DFT results

Calculations on an O atom (bonded to 4 Zn; 3.11 Å from the defect) at an O vacancy (charge +2; the missing O was bonded to 4 Zn; nearest metals Zn at 2.0 Å, Zn at 2.2 Å, Zn at 2.6 Å, Zn at 2.9 Å and Zn at 3.3 Å) in amorphous Ga-Zn oxide (Ga:Zn = 1:5) with r2SCAN meta-GGA (remark: not checked against measurements; a learned potential made the glass; without the cell's charged background, about 0.2 eV higher per unit of positive charge; with the core hole its sign may differ) yield an initial-state contribution to the O 1s binding energy shift from the average over O atoms in the defect-free film of 0.44 eV and a change in the atom's initial-state O 1s binding energy on introducing the defect of 0.46 eV.

Calculations on an O atom (bonded to 2 In and 1 Zn; 3.20 Å from the defect) at an O vacancy (charge +2; the missing O was bonded to 4 Zn; nearest metals Zn at 1.8 Å, Zn at 1.9 Å, Zn at 2.0 Å, Zn at 2.1 Å and Zn at 3.0 Å) in amorphous In-Zn oxide (In:Zn = 1:3) with r2SCAN meta-GGA (remark: not checked against measurements; a learned potential made the glass; without the cell's charged background, about 0.2 eV higher per unit of positive charge; with the core hole its sign may differ) yield an initial-state contribution to the O 1s binding energy shift from the average over O atoms in the defect-free film of -0.04 eV and a change in the atom's initial-state O 1s binding energy on introducing the defect of 0.08 eV.

With r2SCAN meta-GGA, we obtain for an O atom (bonded to 1 In, 1 Ga and 1 Zn; 3.42 Å from the defect) at an O vacancy holding two H (charge +2; as one H on metal and a hydroxyl; the missing O was bonded to 1 Ga and 2 Zn; nearest metals Ga at 1.9 Å, Zn at 2.0 Å, Zn at 2.5 Å, Ga at 3.3 Å and Zn at 3.4 Å) in amorphous indium gallium zinc oxide with an atomic ratio of In:Ga:Zn = 1:1:2 (remark: not checked against measurements; a learned potential made the glass; without the cell's charged background, about 0.2 eV higher per unit of positive charge; with the core hole its sign may differ) an initial-state contribution to the O 1s binding energy shift from the average over O atoms in the defect-free film of 0.34 eV and a change in the atom's initial-state O 1s binding energy on introducing the defect of 0.33 eV.

Calculations on an O atom (bonded to 1 In and 3 Ga; 2.95 Å from the defect) at an O vacancy holding two H (charge +2; as one H on metal and a hydroxyl; the missing O was bonded to 3 Ga; nearest metals Ga at 1.9 Å, Ga at 2.0 Å, Ga at 2.4 Å, In at 3.3 Å and Ga at 3.3 Å) in amorphous In-Ga oxide (In:Ga = 1:1) with r2SCAN meta-GGA (remark: not checked against measurements; a learned potential made the glass; without the cell's charged background, about 0.2 eV higher per unit of positive charge; with the core hole its sign may differ) yield an initial-state contribution to the O 1s binding energy shift from the average over O atoms in the defect-free film of 0.20 eV and a change in the atom's initial-state O 1s binding energy on introducing the defect of -0.21 eV.

With r2SCAN meta-GGA, we obtain for an O atom (bonded to 2 Ga and 1 Zn; 3.46 Å from the defect) at interstitial H (charge -1; as H on metal; nearest metals Zn at 1.7 Å, Zn at 1.7 Å, Ga at 3.1 Å, Ga at 3.2 Å and Ga at 3.4 Å) in amorphous Ga-Zn mixed oxide with a molar Ga-to-Zn ratio of 1:1 (remark: not checked against measurements; a learned potential made the glass; usually not the lowest form at this charge; without the cell's charged background, about 0.2 eV higher per unit of positive charge; with the core hole its sign may differ) an initial-state contribution to the O 1s binding energy shift from the average over O atoms in the defect-free film of -0.40 eV and a change in the atom's initial-state O 1s binding energy on introducing the defect of -0.06 eV.

Calculations on an O atom (bonded to 3 Ga; 3.83 Å from the defect) at interstitial H (charge -1; as H on metal; nearest metals Ga at 1.5 Å, Zn at 2.2 Å, Ga at 2.7 Å, Ga at 3.0 Å and Ga at 3.3 Å) in amorphous Ga-Zn oxide (Ga:Zn = 5:1) with r2SCAN meta-GGA (remark: not checked against measurements; a learned potential made the glass; usually not the lowest form at this charge; includes a lasting rearrangement of the glass; without the cell's charged background, about 0.2 eV higher per unit of positive charge; with the core hole its sign may differ) yield an initial-state contribution to the O 1s binding energy shift from the average over O atoms in the defect-free film of 0.04 eV and a change in the atom's initial-state O 1s binding energy on introducing the defect of 0.07 eV.

Calculations on an O atom (bonded to 1 In and 3 Zn; to 1 In and 2 Zn without the defect; 2.77 Å from the defect) at interstitial H (charge -1; as H on metal; nearest metals Ga at 1.8 Å, Zn at 1.8 Å, Zn at 2.8 Å, In at 2.9 Å and Ga at 3.1 Å) in amorphous In-Ga-Zn oxide (In:Ga:Zn = 1:3:2) with r2SCAN meta-GGA (remark: not checked against measurements; a learned potential made the glass; usually not the lowest form at this charge; without the cell's charged background, about 0.2 eV higher per unit of positive charge; with the core hole its sign may differ) yield an initial-state contribution to the O 1s binding energy shift from the average over O atoms in the defect-free film of 0.14 eV and a change in the atom's initial-state O 1s binding energy on introducing the defect of 0.05 eV.

Calculations on an O atom (bonded to 2 In and 1 Zn; 2.90 Å from the defect) at an O vacancy with one H 2.5 Å away (charge -1; as H on metal; the missing O was bonded to 2 In, 1 Ga and 1 Zn; the metals nearest to the vacant site are In at 1.8 Å, In at 1.9 Å, In at 2.7 Å, In at 3.3 Å and Ga at 3.6 Å) in amorphous indium gallium zinc oxide with an atomic ratio of In:Ga:Zn = 5:1:3 with r2SCAN meta-GGA (remark: not checked against measurements; a learned potential made the glass; it may ionize in a larger cell; metals trap two of the electrons, and in HSE06 such forms are almost never as stable as charge +1; without the cell's charged background, about 0.2 eV higher per unit of positive charge; with the core hole its sign may differ) yield an initial-state contribution to the O 1s binding energy shift from the average over O atoms in the defect-free film of -0.37 eV and a change in the atom's initial-state O 1s binding energy on introducing the defect of 0.39 eV.

Calculations on an O atom (bonded to 1 In and 2 Ga; 2.68 Å from the defect) at an O vacancy holding two H (charge 0; as two H on metals; the missing O was bonded to 2 In and 2 Ga; nearest metals Ga at 1.6 Å, Ga at 1.9 Å, In at 2.9 Å, In at 3.4 Å and In at 3.5 Å) in amorphous indium gallium zinc oxide with an atomic ratio of In:Ga:Zn = 3:2:1 with r2SCAN meta-GGA (remark: not checked against measurements; a learned potential made the glass; includes a lasting rearrangement of the glass; with the core hole its sign may differ) yield an initial-state contribution to the O 1s binding energy shift from the average over O atoms in the defect-free film of 0.38 eV and a change in the atom's initial-state O 1s binding energy on introducing the defect of 0.12 eV.

Calculations on an O atom (bonded to 3 In; 3.69 Å from the defect) at interstitial H (charge -1; as H on metal; nearest metals In at 1.8 Å, In at 2.7 Å, Zn at 2.9 Å, In at 2.9 Å and Zn at 3.5 Å) in amorphous In-Zn mixed oxide with a molar In-to-Zn ratio of 1:1 with r2SCAN meta-GGA (remark: not checked against measurements; a learned potential made the glass; the structure isn't a minimum in HSE06; usually not the lowest form at this charge; without the cell's charged background, about 0.2 eV higher per unit of positive charge; with the core hole its sign may differ) yield an initial-state contribution to the O 1s binding energy shift from the average over O atoms in the defect-free film of -0.08 eV and a change in the atom's initial-state O 1s binding energy on introducing the defect of 0.04 eV.

With r2SCAN meta-GGA, we obtain for an O atom (bonded to 4 Zn; 2.61 Å from the defect) at an O vacancy with one H 4.0 Å away (charge -1; as H on metal; the missing O was bonded to 2 In and 1 Ga; the metals nearest to the vacant site are Zn at 1.7 Å, In at 2.0 Å, In at 2.5 Å, Zn at 3.0 Å and Ga at 3.5 Å) in a-InGaZnO₄ cooled at a rate of 270 × 10¹² K/s (remark: not checked against measurements; a learned potential made the glass; it may ionize in a larger cell; metals trap two of the electrons, and in HSE06 such forms are almost never as stable as charge +1; without the cell's charged background, about 0.2 eV higher per unit of positive charge; with the core hole its sign may differ) an initial-state contribution to the O 1s binding energy shift from the average over O atoms in the defect-free film of 0.25 eV and a change in the atom's initial-state O 1s binding energy on introducing the defect of 0.40 eV.

With r2SCAN meta-GGA, we obtain for an O atom (bonded to 1 In, 1 Ga and 1 Zn; 2.78 Å from the defect) at an O vacancy holding two H (charge 0; as two H on metals; the missing O was bonded to 2 In and 1 Zn; nearest metals Zn at 2.0 Å, In at 2.1 Å, Zn at 2.9 Å, In at 3.1 Å and Zn at 3.4 Å) in amorphous indium gallium zinc oxide with an atomic ratio of In:Ga:Zn = 2:1:2 (remark: not checked against measurements; a learned potential made the glass; includes a lasting rearrangement of the glass; with the core hole its sign may differ) an initial-state contribution to the O 1s binding energy shift from the average over O atoms in the defect-free film of -0.61 eV and a change in the atom's initial-state O 1s binding energy on introducing the defect of -0.19 eV.

With r2SCAN meta-GGA, we obtain for interstitial H (charge -1) in amorphous In-Ga mixed oxide with a molar In-to-Ga ratio of 1:2 (remark: not checked against measurements; a learned potential made the glass; without the cell's charged background, about 0.2 eV higher per unit of positive charge; with the core hole its sign may differ; some sites include a lasting rearrangement of the glass; most sites probably have a lower form) an average over 32 defect sites of the mean initial-state O 1s core-level binding-energy shift of O atoms within 4 Å of the defect, relative to the same atoms without the defect of -0.12 eV, a ΔBE(O 1s) (initial state, with defect minus without for the same atoms, mean over O at r ≤ 4 Å from the defect, min over 32 sites) of -0.25 eV and an initial-state ΔEB(O 1s) (mean for the defect's O neighbors within 4 Å, referenced to the same atoms in the defect-free cell, highest of 32 sites) of 0.09 eV.

With r2SCAN meta-GGA, we obtain for an O atom (bonded to 1 Ga and 3 Zn; 3.89 Å from the defect) at an O vacancy (charge 0; the missing O was bonded to 1 Ga and 3 Zn; nearest metals Ga at 1.4 Å, Zn at 2.0 Å, Zn at 2.4 Å, Zn at 2.5 Å and Ga at 3.4 Å) in amorphous Ga-Zn oxide (Ga:Zn = 1:2) (remark: not checked against measurements; a learned potential made the glass; includes a lasting rearrangement of the glass; with the core hole its sign may differ) an initial-state contribution to the O 1s binding energy shift from the average over O atoms in the defect-free film of -0.12 eV and a change in the atom's initial-state O 1s binding energy on introducing the defect of -0.56 eV.

Calculations on an O atom (bonded to 1 In, 1 Ga and 2 Zn; 3.35 Å from the defect) at interstitial H (charge -1; as H on metal; nearest metals Zn at 1.8 Å, In at 1.8 Å, Zn at 3.2 Å, Ga at 3.4 Å and Ga at 3.7 Å) in amorphous indium gallium zinc oxide with an atomic ratio of In:Ga:Zn = 4:1:1 with r2SCAN meta-GGA (remark: not checked against measurements; a learned potential made the glass; usually not the lowest form at this charge; includes a lasting rearrangement of the glass; without the cell's charged background, about 0.2 eV higher per unit of positive charge; with the core hole its sign may differ) yield an initial-state contribution to the O 1s binding energy shift from the average over O atoms in the defect-free film of -0.14 eV and a change in the atom's initial-state O 1s binding energy on introducing the defect of -0.06 eV.

With r2SCAN meta-GGA, we obtain for an O atom (of a hydroxyl; neighbours Zn at 2.00 Å (which has 4 O), Zn at 2.08 Å (5 O), In at 2.30 Å (6 O); H at 0.976 Å; 0.98 Å from the defect) at interstitial H (charge -1; as a hydroxyl; nearest metals Zn at 2.4 Å, Zn at 2.5 Å, In at 2.7 Å, In at 2.8 Å and In at 3.0 Å) in amorphous In-Zn mixed oxide with a molar In-to-Zn ratio of 2:1 (remark: not checked against measurements; a learned potential made the glass; metals trap two of the electrons, and in HSE06 such forms are almost never as stable as charge +1; includes a lasting rearrangement of the glass; without the cell's charged background, about 0.2 eV higher per unit of positive charge; with the core hole its sign may differ) an initial-state contribution to the O 1s binding energy shift from the average over O atoms in the defect-free film of 0.40 eV and a change in the atom's initial-state O 1s binding energy on introducing the defect of 0.51 eV.